Computed values

α-cristobalite SiO2(101) surface with 4.9 single silanol groups/nm², reaction O-H* + SiHCl3 → O-SiCl3* + H2 (first ligand exchange), simulation cell of area 1.63 nm² by HSE06-D3(BJ)//r²SCAN+rVV10 (remark: r2SCAN+rVV10 missed its lab check on barriers) → ΔE‡ relative to the adsorbed reactants 1.53 eV, E(TS) − E(separated reactants) 0.99 eV, reverse activation energy relative to the adsorbed products 2.32 eV, overall barrier Eb (biggest climb from any state to a downstream state, up to and including desorption) 1.53 eV
bare Si(100), with buckled dimers (p(2×2)), etch step CCl4(g) → CCl (on 3 Si) + 3 Cl (each on 1 Si), with the surface's Si-Si parted (CCl4 breaking its C-Cl bond), 1.18 nm² cell by rev-vdW-DF2//r²SCAN+rVV10 (remark: not checked against measurements) → transition-state energy relative to the initial state of the path 0.00 eV, energy of the TS referenced to the separated reactants -0.54 eV, Eb,rev 5.15 eV, overall activation energy, taken as the largest climb from any state to a later one 0.00 eV